Computed values

formula	symmetry	theory	result
CaLaTi2O6	Pc	r2SCAN+U shifted to the HSE06 gap	static index of refraction (electronic only) 2.66; optical permittivity ε_opt 7.09; n(589 nm) 1.16; long-wavelength refractive-index anisotropy 0.236; double refraction for 589 nm light 0.887; energy at which direct absorption first reaches 1 per micrometre 1.31 eV
monoclinic Na4BeF6	Cc	r2SCAN shifted to the HSE06 gap	static index of refraction (electronic only) 1.29; optical permittivity ε_opt 1.67; n(589 nm) 1.30; long-wavelength refractive-index anisotropy 0.002; double refraction for 589 nm light 0.002; Abbe number Vd 100